Computed values

rev-vdW-DF2//r2SCAN+rVV10 predicts that the reaction HfCp2Cl2 → Hf(C5H5)2Cl* + Cl* (HfCp2Cl2 = dichlorobis(cyclopentadienyl)hafnium) on bare (0001) face of ruthenium (1.01 nm² supercell) (remark: r2SCAN+rVV10 missed its lab check on barriers; a higher saddle may lie on the way; other bonds change too) has a transition-state energy (relative to the separated reactants) of -1.72 eV and a largest barrier from a minimum on the path itself of 0.03 eV.
optB88-vdW//r2SCAN+rVV10 gives the reaction [C4H10O2Si]H* + Ru(EtCp)2 → [C4H10O2Si]Ru(EtCp)* + EtCpH (Ru(EtCp)2 = bis(ethylcyclopentadienyl)ruthenium) at a full inhibitor layer of butyltrihydroxysilane (bound by Si(nBu)(OH)3 + H* → SiC4H11O2* + H2O; 2.8 per nm²) on amorphous SiO2 with 4.1×10¹⁴ OH/cm² (1.45 nm² supercell) (remark: not checked against measurements; one patch of a glass that a learned potential made; the slab has a lower form) a transition-state energy (relative to the separated reactants) of 0.66 eV, an activation barrier (from the adsorbed state) of 1.87 eV, a reaction energy (from the separated reactants to the adsorbed products) of -0.22 eV and a reaction energy (from the separated reactants to the separated products) of 1.51 eV.
rev-vdW-DF2//r2SCAN+rVV10 predicts that the reaction RuO4 → RuO4* (in which the surface's Si-N bond parts) at a full inhibitor layer of methanesulfonic acid (bound by MeSO3H + NH2* → CH3SO3* + NH3; 3.4 per nm²), less one molecule per cell, on a-Si3N4 with 4.3 NH2/nm² and 4.3 NH/nm² (1.16 nm² supercell) (remark: not checked against measurements; a structure isn't fully relaxed; from a constrained structure, not a true saddle; its edge-sharing tetrahedra may be unusually reactive; one patch of a glass that a learned potential made; the slab has a lower form) has a transition-state energy (relative to the separated reactants) of 2.91 eV, an activation barrier (from the adsorbed state) of 3.49 eV and a shift of the transition-state energy by the inhibitor (inhibited less uninhibited surface, each at its best site) of 2.58 eV.
rev-vdW-DF2//r2SCAN+rVV10 predicts that the reaction O-H* + MoO2Br2 → O-MoO2Br* + HBr at a full inhibitor layer of bis(dimethylamino)dimethylsilane (bound by SiMe2(NMe2)2 + H* → SiC4H12N* + C2H7N; 1.8 per nm²) on amorphous Al2O3 with 7.2×10¹⁴ OH/cm² (1.11 nm² supercell) (remark: not checked against measurements; an unconfirmed saddle; one patch of a glass that a learned potential made; the slab has a lower form) has a transition-state energy (relative to the separated reactants) of -0.16 eV, an activation barrier (from the adsorbed state) of 0.86 eV and a shift of the transition-state energy by the inhibitor (inhibited less uninhibited surface, each at its best site) of 0.59 eV.
r2SCAN+rVV10 predicts that the reaction Mo(C6H6)2 → C12H11Mo* + H* (by C-H scission) at a full inhibitor layer of aniline (bound by aniline → C6H6N* + ½ H2; 2.6 per nm²) on bare Mo(110) (1.54 nm² cell) (remark: not checked against measurements; a structure isn't fully relaxed; an unconfirmed saddle; the inhibitors move aside, over an unknown barrier) has a transition-state energy (relative to the separated reactants) of 1.47 eV and a shift of the transition-state energy by the inhibitor (inhibited less uninhibited surface, each at its best site) of 4.82 eV.
rev-vdW-DF2//r2SCAN+rVV10 gives the reaction Hf(OiPr)4 → Hf(OiPr)3* + OiPr* (Hf(OiPr)4 = tetraisopropoxohafnium) at a full inhibitor layer of butanethiol (bound by BuSH → C4H9* + S* + ½ H2; 2.7 per nm²), less one molecule per cell, on bare (110) face of tungsten (1.48 nm² supercell) (remark: not checked against measurements; a higher saddle may lie on the way; an unconfirmed saddle; the inhibitors move aside, over an unknown barrier) a transition-state energy (relative to the separated reactants) of -0.89 eV, an activation barrier (from the adsorbed state) of 0.83 eV and a shift of the transition-state energy by the inhibitor (inhibited less uninhibited surface, each at its best site) of 2.01 eV.
ωB97M-V//r2SCAN+rVV10 gives the reaction O-H* + SiPh(OMe)3 → O-SiPh(OMe)2* + MeOH (SiPh(OMe)3 = trimethoxy(phenyl)silane) on amorphous HfO2 with 6.7×10¹⁴ OH/cm² (1.19 nm² supercell) (remark: r2SCAN+rVV10 missed its lab check on barriers; one patch of a glass that a learned potential made; the saddle covers only part of the step) a transition-state energy (relative to the separated reactants) of -0.93 eV.
rev-vdW-DF2//r2SCAN+rVV10 predicts that the reaction [C2H3O2]* + HfCp(NMe2)3 → NMe2* + [C2H3O2]Hf(C5H5)(NMe2)2* (HfCp(NMe2)3 = (cyclopentadienyl)tris(dimethylamido)hafnium) at a full inhibitor layer of acetic acid (bound by AcOH → C2H3O2* + ½ H2; 6.7 per nm²) on bare (111) face of copper (1.48 nm² supercell) (remark: not checked against measurements; a surface atom is drawn up, over an unknown barrier; from a constrained structure, not a true saddle) has a transition-state energy (relative to the separated reactants) of 2.16 eV and an activation barrier (from the adsorbed state) of 2.66 eV.